tetragonal KAmW<sub>4</sub>O<sub>12</sub> in P4/mmm by r2SCAN+U -> volume 13.0 Å³/atom
tetragonal Pd<sub>2</sub>ZnIn in P4/mmm by r2SCAN meta-GGA -> volume 15.7 Å³/atom
tetragonal Ba<sub>2</sub>BrCl<sub>3</sub> in P-4m2 by r2SCAN+rVV10 -> volume 33.6 Å³/atom
monoclinic Cs<sub>3</sub>InO<sub>3</sub> in P2<sub>1</sub>/c by r2SCAN+rVV10 -> volume 24.5 Å³/atom
tetragonal FeNiPt<sub>2</sub> in P4/mmm by r2SCAN meta-GGA -> volume 13.5 Å³/atom
tetragonal Ba<sub>2</sub>Au<sub>4</sub>Zn<sub>3</sub>Ge in P-4m2 by r2SCAN meta-GGA -> volume 22.6 Å³/atom
SnCoCdO4 in Imma by r2SCAN+U -> volume 12.8 Å³/atom
tetragonal Y<sub>4</sub>ScPd<sub>5</sub> in P4/mmm by r2SCAN meta-GGA -> volume 20.7 Å³/atom
monoclinic Na<sub>2</sub>InGa<sub>3</sub>I<sub>6</sub> in C2/m by r2SCAN+rVV10 -> volume 35.3 Å³/atom
tetragonal CaTiAs in P4/nmm by r2SCAN meta-GGA -> volume 21.1 Å³/atom
K2UO3S in Immm by r2SCAN meta-GGA -> volume 22.3 Å³/atom
hexagonal Zr<sub>5</sub>In<sub>3</sub>B in P6<sub>3</sub>/mcm by r2SCAN meta-GGA -> volume 20.7 Å³/atom